First-principles data

| formula | symmetry | system | theory | density of electronic states g(E) within roughly 0.2 eV on either side of the Fermi level [states/eV per atom] |
|---|---|---|---|---|
| (10-10)-oriented hexagonal Y₃AuAl₃Si₂ surface | No. 189 | thickness t = 17.9 Å | hybrid DFT (HSE06) | 0.329 |